Ge3Si (space group No. 156), +1.5% biaxial strain in the (0001) plane, other dimensions held by r²SCAN → average nearest-neighbor distance 2.433 Å, shortest Si–X distance (X in the first shell) 2.400 Å, distance from silicon to the furthest atom in its first coordination sphere 2.444 Å
PtAl3 (space group R-3m), on the lattice of NiAl3 by r²SCAN → average nearest-neighbor distance 2.589 Å, average Pt-site bond length (6 nearest neighbors) 2.559 Å
AgCu2Co2 (space group No. 160), on the lattice of AgCu2Al2 by GGA-PBE → average nearest-neighbor distance 2.622 Å, average Co-site bond length (12 nearest neighbors) 2.734 Å
Zr2CuSe4 (space group Fd-3m), +1% biaxial strain in the (110) plane, other dimensions held by GGA-PBEsol → average nearest-neighbor distance 2.466 Å, shortest Se–X distance (X in the first shell) 2.371 Å, distance from selenium to the furthest atom in its first coordination sphere 2.371 Å